Calculations on Cu(111) on Sc2O3(110) (bixbyite structure) with r2SCAN+rVV10 (remark: this method failed a lab check: a work of adhesion's change between two substrates) yield a work of separation of 1.03 J/m², a work of adhesion (at most twice the metal's surface energy) of 1.03 J/m² and a contact angle of 116 degrees.
With DFT-r2SCAN, we obtain for O as an interstitial at the interface of Ge on Si0.25Ge0.75(001) (1.59×10¹⁴ per cm²) (remark: the alloy is an ordered stand-in) a segregation energy (from the interior of Si0.25Ge0.75) of 0.02 eV, a segregation energy (from the interior of Ge) of -1.79 eV, a partition energy (inside Ge less inside Si0.25Ge0.75) of 1.81 eV and a shift of the band offsets (Ge less Si0.25Ge0.75) of -0.05 eV.
With DFT-r2SCAN, we obtain for Ni3Ge on Si(110) an interface energy of 0.32 J/m².
With r2SCAN+rVV10, we obtain for tetragonal AlInAs2(112) [zincblende (110)] on tetragonal ZnSnAs2(110), fit 2 a work of separation of 1.60 J/m², a shortest distance across of 2.44 Å and an interface dipole of -0.06 eV.
Calculations on CoAl on CdSe(0001) with DFT-r2SCAN yield an interface energy of 0.76 J/m².
Calculations on the NbS/4H-SiC(0001) metal-semiconductor junction with DFT-r2SCAN yield an interface energy of 1.63 J/m².
With HSE06 with spin–orbit coupling, we obtain for the AlP0.375As0.625/In0.1875Al0.6875Ga0.125P interface, coherently strained to (001)-oriented GaP an electron barrier from the first layer into the second of 0.082 eV, a hole barrier from the first layer into the second of 0.223 eV, a computed first layer's gap of 1.774 eV and a computed second layer's gap of 2.079 eV.
With r2SCAN+rVV10 with HSE06 band edges, we obtain for R-3m Bi(01-12) on I4/mmm Ba2ZrO4(001) (remark: this method failed a lab check: a barrier's change between two metals on one substrate) an electron barrier of 2.36 eV and a hole barrier of 2.25 eV.
With r2SCAN+rVV10, we obtain for cubic TiN(100) on orthorhombic Rh2S3(100) (remark: this method failed a lab check: work of separation) a work of separation of 1.42 J/m².
With DFT-HSE06, we obtain for Si-site In at the interface of TiSi2(311) (C54 structure) with silicon (111) (1.3 x 10^14 cm^-2) (remark: an idealized interface; the same calculation in r2SCAN failed its lab check) an electron barrier of 0.50 eV and a hole barrier of 0.65 eV.
Calculations on InAs/InAs0.375P0.625 on InAs0.625P0.375(001) with HSE06 with spin–orbit coupling yield an electron barrier from the first layer into the second of 0.291 eV, a hole barrier from the first layer into the second of 0.260 eV, a computed first layer's gap of 0.312 eV and a computed second layer's gap of 0.864 eV.
With r2SCAN+rVV10, we obtain for the W(110)–NbSi2(0001) (C40 type) interface (remark: this method failed its lab check) a work of separation of 5.08 J/m², a work of adhesion (at most twice the metal's surface energy) of 5.08 J/m² and a contact angle of 73 degrees.
With r2SCAN+rVV10 with HSE06 band edges, we obtain for rutile IrO2(100) on cubic PoO2(110) (remark: this method failed a lab check: a barrier's change between two metals on one substrate) a hole barrier of 1.85 eV.
Calculations on the Ga0.0625Al0.9375P/GaSb0.125P0.875 interface, coherently strained to (001)-oriented AlP with HSE06 with spin–orbit coupling yield an electron barrier from the first layer into the second of 0.465 eV, a hole barrier from the first layer into the second of -1.000 eV, a computed first layer's gap of 2.246 eV and a computed second layer's gap of 1.711 eV.
Calculations on WC-type MoP(10-11) on hexagonal C(0001) with r2SCAN+rVV10 yield a work of separation of 0.50 J/m², a shortest distance across of 3.22 Å and a contact potential of -0.02 eV.
With r2SCAN+rVV10 with HSE06 band edges, we obtain for the 2D heterostructure MoSeTe/MoSe2 (remark: this method failed a lab check: barrier for holes) a hole barrier from the lower sheet into the upper of -0.567 eV.